Computed values

Within DFT (r2SCAN), the Os(Si) defect in α-quartz silicon dioxide (spin magnetic moments of 3 and 2 μB in charge states -1 and -2, respectively, metastable in charge state -2) (remark: such values missed their lab check) is found to have a structural relaxation energy of the q = -1 state from the atomic positions of the q = -2 state of 1.36 eV, a Huang–Rhys factor S for relaxation in charge state -1 from the geometry of charge state -2 of 49, an effective phonon energy ħΩ in charge state -1, along the -1/-2 configuration coordinate of 22 meV, a structural relaxation energy of the q = -2 state from the atomic positions of the q = -1 state of 1.08 eV, a Huang–Rhys factor S for relaxation in charge state -2 from the geometry of charge state -1 of 38 and an effective phonon energy ħΩ in charge state -2, along the -1/-2 configuration coordinate of 21 meV. Within DD-r2SCAN, the Mo(Si) defect in 4H-silicon carbide (Si_k site, net magnetic moment 0 μB when the charge is +2 and 1 μB when it is +1) (remark: such values missed their lab check) is found to have a structural relaxation energy of the q = +2 state from the atomic positions of the q = +1 state of 0.34 eV, a Huang–Rhys factor S for relaxation in charge state +2 from the geometry of charge state +1 of 4.0, an effective phonon energy ħΩ in charge state +2, along the +2/+1 configuration coordinate of 76 meV, a structural relaxation energy of the q = +1 state from the atomic positions of the q = +2 state of 0.34 eV, a Huang–Rhys factor S for relaxation in charge state +1 from the geometry of charge state +2 of 4.0 and an effective phonon energy ħΩ in charge state +1, along the +2/+1 configuration coordinate of 75 meV.